At the RPBE//rev-vdW-DF2 level, HCN* → CH* + N* on TiN(100) (N/Ti-terminated) shows an activation barrier from the adsorbed reactant of 2.82 eV and an energy of the transition state relative to the gas-phase reactant of 2.75 eV.
At the PBE0-D3(BJ)//ωB97X-D3(BJ) level, the gas-phase dissociation SiMe2(OMe) → SiMe(OMe) + CH3 (remark: not checked against measurements) shows a bond dissociation energy at 0 K of 2.33 eV.
At the r2SCAN level, ZrO2 (polar orthorhombic Pca2₁) doped with Ca on 3.12% of the cation sublattice and charge-balanced by vacancies on 1.56% of O sites ((001)-oriented film, ε = +1% (biaxial), one Zr31CaO63 special quasirandom structure, monodomain, x1 along the long cell axis, x3 along P referenced to fluorite) (remark: not checked against measurements) shows a piezoelectric constant e33 of -1.62 C/m², a piezoelectric constant e31 of -2.28 C/m², a piezoelectric constant e32 of -1.96 C/m², a piezoelectric constant e15 of -0.41 C/m² and a piezoelectric constant e24 of 0.61 C/m².
At the PBEsol on r2SCAN+rVV10 geometries level, a free-standing (001) film of 6 cation layers cut from polar orthorhombic (Pca21) Hf0.5Zr0.5O2 (polar axis c, Hf and Zr in alternate planes, with 1 × (O replaced by NH) on each face per 26 Å² cell, faces named by its polarization as cut) (remark: not checked against measurements; the film left that phase as it relaxed, and what it became depends on the search; rough, as the bare film leaves this phase) shows an energy change from the bare film (per O replaced by NH, taking up NH3 and giving off H2O, negative if favorable) of 0.856 eV.
At the rev-vdW-DF2 level, the elementary step RuOF* → RuF* + O* on O-covered Ru(0001) with 3.9 preadsorbed O atoms per nm² (supercell area of 1.02 nm²) (remark: this method missed its lab check on clean surfaces' barriers) shows an activation barrier from the adsorbed reactant of 0.33 eV, a reverse activation barrier from the separately adsorbed products of 0.55 eV and an energy of the transition state less that on the clean surface, both relative to the gas of 0.73 eV.
According to r2SCAN + T-matrix and Boltzmann transport, B-site C in cubic boron arsenide (+1 charge state, 1 × 10²⁰ defects per cm³, excluding phonon scattering by free carriers) (remark: this method missed its lab check on dopants that give free carriers) has a mean phonon-defect scattering rate (1.5 THz) of 0.0048 ns⁻¹, a mean phonon-defect scattering rate (2 THz) of 0.019 ns⁻¹, a mean phonon-defect scattering rate (3 THz) of 0.14 ns⁻¹, a mean phonon-defect scattering rate (4 THz) of 0.81 ns⁻¹, a mean phonon-defect scattering rate (6 THz) of 6.1 ns⁻¹ and a mean phonon-defect scattering rate (8 THz) of 6.7 ns⁻¹.
According to PBE0-D3(BJ)/SMD//B3LYP-D4, hydrolytic Si–N scission mediated by aqueous H3PO4 in a Si(NH2)F2-NHSiH3 cluster representing silicon nitride (extra explicit waters: 3, etchant: 1 M, mechanism: associative, path: alternative to the lowest found) (remark: this method missed its lab check; ωB97M-V's Si-N barriers are far below those from measured etch rates) has a Gibbs energy barrier at 25 °C (largest rise from the reactants or any minimum reached first) of 46.7 kJ/mol.
At the r2SCAN on r2SCAN+rVV10 geometries level, a free-standing (001) slab of polar orthorhombic (Pca21) HfO2 with 4 cation layers (polar along c, F⁻ addition (positive face) paired with O-to-F exchange (negative face), 1 of each per cell, in-plane area 26 Å²) (remark: not checked against measurements; rough, as the bare film leaves this phase) shows an energy change from the bare film (per pair of charges put on the faces, taking up HF and giving off H2O, negative if favorable) of -1.617 eV.
According to PBE0-D3(BJ)//ωB97X-D3(BJ), gaseous HfMeF2 (name: difluoro(methyl)hafnium) (remark: not checked against measurements) has a vertical ionization energy of 7.77 eV, an adiabatic ionization energy of 7.28 eV, a vertical electron affinity of 0.79 eV, an adiabatic electron affinity of 0.82 eV and an anion vertical detachment energy of 0.89 eV.
According to HSE06 at r2SCAN's lattice, the complex formed by Si-site Sc and a H interstitial in 4H-silicon carbide (space group P63mc, no. 186) (4H polytype, charge -2, Cs symmetry, local vibrational mode: the 3rd highest of 3) has a harmonic wavenumber (96-site cell, one k-point) of 1290 cm-1.
According to r2SCAN, the complex formed by O-site N and a H interstitial in quartz (silica) (space group P3221, no. 154) (q = 0) (remark: such values missed their lab check) has an initial-state O 1s binding-energy shift from the perfect crystal (one atom 2.5 Å from the defect's centre) of -0.09 eV, an initial-state O 1s binding-energy shift from the perfect crystal (one atom 2.7 Å from the defect's centre) of -0.11 eV, an initial-state O 1s binding-energy shift from the perfect crystal (one atom 2.8 Å from the defect's centre) of 0.22 eV, an initial-state O 1s binding-energy shift from the perfect crystal (one atom 2.9 Å from the defect's centre) of -0.11 eV, an initial-state O 1s binding-energy shift from the perfect crystal (one atom 3.0 Å from the defect's centre, the lower in value of 2 sorts there) of -0.16 eV and an initial-state O 1s binding-energy shift from the perfect crystal (one atom 3.0 Å from the defect's centre, the higher in value of 2 sorts there) of 0.12 eV.
At the ωB97M-V//r2SCAN+rVV10 level, the reaction Li* + F* + 2 pyridine(g) → Li vacancy + LiF(py)2(g) (py = pyridine) at a top Li atom (originally bonded to 5 F) on LiF (100) (1.18 nm² supercell) (remark: not checked against measurements) shows an overall reaction energy per atom removed of 2.33 eV.